Computed values

bare (110) surface of In0.5Ga0.5As, etch step *GaCl2 + HCl(g) → *GaCl2-Cl + H (on 1 As), where Cl is shared with Ga (HCl splitting its H-Cl bond; once the site has reacted with 2 HCl), 1.46 nm² surface cell by HSE06-D3(BJ)//r²SCAN+rVV10 (remark: its k-points omit Γ, so the gap may be too wide; the alloy is an ordered stand-in; the molecule first splits at other atoms; the reference surface relaxed to a lower form; the saddle covers only a later part of the step; the site starts with other ligands than the equation's) -> theoretical thin-slab bandgap (transition state, surface states included) 1.82 eV
Si(100)-(2×1), with one F on each dimer atom, etch step (*Si)2(*SiF)SiF → the surface without it + SiF2(g) (SiF2 leaving, with its neighbour's F; biaxially strained by -2%), 1.14 nm² cell by HSE06-D3(BJ)//r²SCAN+rVV10 (remark: its k-points omit Γ, so the gap may be too wide; the saddle covers only part of the step) -> theoretical thin-slab bandgap (transition state, surface states included) 1.73 eV
α-cristobalite SiO2(101) with a single-silanol density of 4.9 nm⁻², reaction O-SiH(NMe2)2* + MeOH → O-SiH(NMe2)(OMe)* + HNMe2 (co-reactant's ligand exchange; following O-H* + SiH(NMe2)3 → O-SiH(NMe2)2* + HNMe2; the grafted Si is bonded to one O of the surface), 1.63 nm² supercell by HSE06-D3(BJ)//r²SCAN+rVV10 -> theoretical gap between the highest occupied and lowest unoccupied levels of the unreacted thin slab (surface states included) 5.27 eV, ε_HOMO of the starting slab relative to the vacuum level -6.13 eV, vacuum-aligned lowest empty level of the slab before the surface reaction -0.86 eV, theoretical gap between the highest occupied and lowest unoccupied levels of the reacted thin slab (surface states included, any gaseous product removed) 5.48 eV, top of the slab's occupied states referenced to vacuum after the step once any gaseous product has left -6.36 eV, energy of the slab's lowest unoccupied state relative to the vacuum level after reaction and removal of any gas-phase product -0.88 eV
(10-10) face of AlN, otherwise bare, reaction NH3(g) + C2H5* → NH2* + C2H6(g) (exchange with a surface group; the molecule's H atom bonds to the surface group's C atom, and the rest of the molecule stays on the surface) at a surface Al atom, with H bonded to a neighboring N, cell area 1.23 nm² by HSE06-D3(BJ)//r²SCAN+rVV10 (remark: its k-points omit Γ, so the gap may be too wide) -> theoretical gap between the highest occupied and lowest unoccupied levels of the unreacted thin slab (surface states included) 4.07 eV, ε_HOMO of the starting slab relative to the vacuum level -6.13 eV, vacuum-aligned lowest empty level of the slab before the surface reaction -2.06 eV, theoretical electronic gap of the thin slab model with its surface states in the TS structure 3.70 eV, theoretical gap between the highest occupied and lowest unoccupied levels of the reacted thin slab (surface states included, any gaseous product removed) 3.81 eV, top of the slab's occupied states referenced to vacuum after the step once any gaseous product has left -5.61 eV